formula  system  theory  remark  result
methylated amorphous SiO2 (a model of SiOCH), with 2.8 Si-CH3 and 1.4 OH per nm², carrying the product of O-H* + Mo(MeCp)(CO)2(NO) → O-Mo(CO)2(NO)* + MeCpH  reaction Mo(CO)2(NO)* + H2 → Mo(CO)(NO)(H2)* + CO, A = 1.45 nm², P = 10 Pa  transition-state theory on HSE06-D3(BJ)//r²SCAN+rVV10  not checked against measurements; a lower path may exist; one patch of a glass that a learned potential made; the slab may have a lower form  Arrhenius activation energy of the reaction from the adsorbed state (250 °C) 1.81 eV; log10 of the rate constant of the reaction from the adsorbed state in s⁻¹ (250 °C) -4.5; log10 of the reverse rate constant in s⁻¹ (250 °C) 4.9; log10 of the reaction probability per collision (250 °C) -19.4
clean Ru(0001)  trihydrido(trimethylamine)aluminium adsorbed on a full inhibitor layer of butanethiol (bound by BuSH → C4H9S* + ½ H2; 5.7 per nm²), less one molecule per cell,, lateral cell area: 1.57 nm²  rev-vdW-DF2//r²SCAN+rVV10  not checked against measurements  molecular adsorption energy (negative if bound) -0.44 eV
(-111) facet of monoclinic HfO2 bearing 2.3 terminal and 2.3 bridging hydroxyl (OH) groups per square nanometer  reaction Mo(CO)6 → MoC6O6* (in which the surface's O-H bond parts), A = 1.31 nm², P = 10 Pa  transition-state theory on HSE06-D3(BJ)//r²SCAN+rVV10  r2SCAN+rVV10 missed its lab check on sticking probabilities; the product can fall back, so it assumes a further step that takes 1 s  log10 of the net rate per site in s⁻¹, ignoring competing reactions (150 °C) -1.9; log10 of the net rate per site in s⁻¹, ignoring competing reactions (250 °C) -4.5; log10 of the net rate per site in s⁻¹, ignoring competing reactions (350 °C) -6.2; log10 of the net rate per site in s⁻¹, ignoring competing reactions (450 °C) -7.4
bare TiN(100)  reaction [C4H9S]* + SiH3(NSi2H6) → NSi2H6* + [C4H9S]SiH3 at a full inhibitor layer of butanethiol (bound by BuSH → C4H9S* + ½ H2; 5.6 per nm²), less one molecule per cell,, 1.78 nm² cell, gas at 10 Pa  transition-state theory on r²SCAN+rVV10  not checked against measurements; a higher saddle may lie on the way; an unconfirmed saddle; its electronic state is in doubt; other bonds change too; the reference layer relaxed to a lower form; with estimated vibrations  log10 of the prefactor of the reaction from the adsorbed state in s⁻¹ (250 °C) 8.5; log10 of the rate constant of the reaction from the adsorbed state in s⁻¹ (250 °C) -9.3
clean Cu(111)  reaction Ru(tmm)(CO)3 → Ru(CO)3* + tmm* (Ru(tmm)(CO)3 = tricarbonyl(trimethylenemethane)ruthenium) at a full inhibitor layer of benzenethiol (bound by PhSH → C6H5S* + ½ H2; 5.4 per nm²), less one molecule per cell,, A = 1.48 nm², P = 10 Pa  transition-state theory on optB88-vdW//r²SCAN+rVV10  not checked against measurements; a lower path may exist; from a constrained structure, not a true saddle; includes a rearrangement of the surface; the final products' energy is unknown; the inhibitors move aside, over an unknown barrier; the top may be a constrained point on the way into the layer; with estimated vibrations  log10 of the net rate per site in s⁻¹, ignoring competing reactions (150 °C) -48.1; log10 of the net rate per site in s⁻¹, ignoring competing reactions (250 °C) -39.2; log10 of the net rate per site in s⁻¹, ignoring competing reactions (350 °C) -33.0
clean W(110)  reaction SiH2(NEt2)2 → SiH2(NEt2)* + NEt2* (SiH2(NEt2)2 = bis(diethylamino)silane) at a full inhibitor layer of butanethiol (bound by BuSH → C4H9S* + ½ H2; 6.1 per nm²), less one molecule per cell,, A = 1.48 nm², P = 10 Pa  transition-state theory on r²SCAN+rVV10  not checked against measurements; from a constrained structure, not a true saddle; the final products' energy is unknown; the inhibitors move aside, over an unknown barrier; the reference layer relaxed to a lower form; the top may be a constrained point on the way into the layer; with estimated vibrations  log10 of the net rate per site in s⁻¹, ignoring competing reactions (150 °C) -36.6; log10 of the net rate per site in s⁻¹, ignoring competing reactions (250 °C) -30.3; log10 of the net rate per site in s⁻¹, ignoring competing reactions (350 °C) -25.9
clean Ta(110)  bis(ethylcyclopentadienyl)ruthenium adsorbed on a full inhibitor layer of aniline (bound by aniline → C6H6N* + ½ H2; 2.4 per nm²), less one molecule per cell,, lateral cell area: 1.23 nm²  optB88-vdW//r²SCAN+rVV10  not checked against measurements  molecular adsorption energy (negative if bound) -2.18 eV